amorphous Al2O3 with 7.2 OH per nm², C atom (bonded to 3 H and C; one of 4 alike) of intact adsorbed Hf(OEt)4, coverage 0.45 per nm² by HSE06 ΔSCF on r2SCAN+rVV10 geometries (remark: not checked against measurements; one small patch, and a learned potential made the glass; the surface is metastable, as it has a lower form; a bond of the surface opens) → core-level C 1s binding-energy shift (relative to C bonded to 3 H and C in gaseous Hf(OEt)4) -0.67 eV
CO2 on η2-CuAl(001) with mixed Al/Cu termination (cell axes ordered b < c < a) by detailed balance with unit sticking on rev-vdW-DF2 (remark: this method missed its lab check on binding energies) → log₁₀ of the desorption rate coefficient in s⁻¹ at 200 °C 0.3, log₁₀ of the desorption rate coefficient in s⁻¹ at 300 °C 3.1, log₁₀ of the desorption rate coefficient in s⁻¹ at 400 °C 5.1
single Ga atom adsorbed on the Cl-passivated Si(100)-2×1 surface with one Cl per dimer atom by transition-state theory on PBEsol with r2SCAN+rVV10's prefactor (remark: the same calculation in r2SCAN+rVV10 missed its lab check on barriers) → rate constant k_hop(25 °C) per path, easiest direction 440 s⁻¹, rate constant k_hop(100 °C) per path, easiest direction 33000 s⁻¹, rate constant k_hop(250 °C) per path, easiest direction 4.5e+06 s⁻¹, rate constant k_hop(400 °C) per path, easiest direction 6.9e+07 s⁻¹
polar o-ZrO2 co-doped on the cation sublattice with Al (6.25%) and Ta (6.25%), epitaxial constraint: polar phase (001), biaxial strain -2%, orientation of lowest energy for this phase, 1 SQS, Zr28Al2Ta2O64 by r2SCAN (remark: not checked against measurements) → minimum pseudocubic lattice parameter 4.930 Å, bpc (apc ≤ bpc ≤ cpc) 5.189 Å, longest cell edge in the pseudocubic setting 5.305 Å
ZnO (zinc oxide), As_O center, total magnetic moment 1 μB for q = +4 and 0 μB for q = +3 by HISS (remark: it has rearranged away from the named sites; one charge is never the lowest (negative U); the same atoms are lower as another defect; an unsure charge correction; this method missed its lab check) → (3+/4+) charge transition level above the VBM 0.91 eV, (3+/4+) charge transition level below the CBM 2.55 eV
L10 TiAl(101) / 7.2 Cl atoms per nm² / L10 TiAl(101) junction, aligned leads with parallel close-packed rows, layers given bottom to top by LDA + Landauer transport (remark: the same calculation in r2SCAN missed its lab check on sharp joins of pure metals; an idealized interface; its magnetic state is unsure; a lower structure may exist) → spin-up channel area-specific resistance 4.80 fΩ m², spin-down channel area-specific resistance 4.80 fΩ m²
polar o-HfO2 with 12.5% of the cations replaced by Ce, film orientation (001), biaxial strain -2%, one Hf28Ce4O64 SQS, switching path: uniform, via Pbcm, oxygen through the cation planes by r2SCAN (remark: not checked against measurements) → ferroelectric switching barrier 158.1 meV per formula unit, energy of the polarization-reversed state with respect to the starting state, for a fixed dopant arrangement -0.2 meV per formula unit, Ps along c (ΔP/2) 71.8 μC cm⁻²
GaN (gallium nitride), In_Ga–Li_Ga pair, charge 0, spin 1, about C1 symmetry, nucleus: Ga with 4 N at 1.92 to 1.94 Å, 1.94 Å from the atom with the most spin by r2SCAN on HSE06 geometries → ⁶⁹Ga nuclear quadrupole coupling eQV_zz/h 11.5 MHz, net unpaired spin inside the atomic Voronoi polyhedron -0.006 electrons